Computed values

We ran r2SCAN+rVV10 on Cl substituting for S (ClS) (next to 2 Hf and 1 Zr) in a sheet of HfZrTiS6 (with 8.33% chlorine) (remark: doubtful) and found that its total spin magnetic moment of the cell is 0.336 μB and its largest local spin magnetic moment μ_spin is 0.138 μB.
We ran r2SCAN+D3(BJ) on a neutral Ti antisite on the Sc site (TiSc) (site 2 of 4) in ordered Sc2Hf0.5Ti0.5O5 [Cm, No. 8] (48-atom simulation cell) and found that its total spin magnetic moment of the cell is 1 μB and its largest local spin magnetic moment μ_spin is 0.448 μB.
We ran r2SCAN+rVV10 on a neutral Mn antisite on the Co site (MnCo) in TiMnCoSn [F-43m, No. 216] (32-atom simulation cell) (remark: doubtful: the moment doesn't fit the electron count, so bands are partly filled on this k-mesh) and found that its total spin magnetic moment of the cell is 25.38 μB and its largest local spin magnetic moment μ_spin is 3.275 μB.
When a neutral Fr-site vacancy (VFr) in FrPbF3 [R3c, No. 161] (30-atom simulation cell) is calculated with r2SCAN (remark: doubtful: the moment doesn't fit the electron count, so bands are partly filled on this k-mesh), the total spin magnetic moment of the cell is 0.556 μB and the largest local spin magnetic moment μ_spin is 0.083 μB.
We ran r2SCAN+D3(BJ)-ATM on a neutral Cu antisite on the Ge site (CuGe) in CuGeF6 [P-1, No. 2] (32-atom simulation cell) and found that its total spin magnetic moment of the cell is 7 μB and its largest local spin magnetic moment μ_spin is 1.188 μB.
When Cl substituting for F (ClF) in rutile NiF2 (1 in every 16 substituted) is calculated with r2SCAN+rVV10, the total spin magnetic moment of the cell is 0.000 μB and the largest local spin magnetic moment μ_spin is 1.748 μB.
When Ra substituting for K (RaK) (site 3 of 3) in K2SO3 [P-3m1, No. 164] (1 in every 12 substituted) is calculated with LDA, the total spin magnetic moment of the cell is 1 μB and the largest local spin magnetic moment μ_spin is 0.097 μB.
When Cu substituting for Mn (CuMn) in theta-MnN [I4/mmm, No. 139] (1 in every 16 substituted) is calculated with HSEsol, the total spin magnetic moment of the cell is 5.106 μB and the largest local spin magnetic moment μ_spin is 3.649 μB.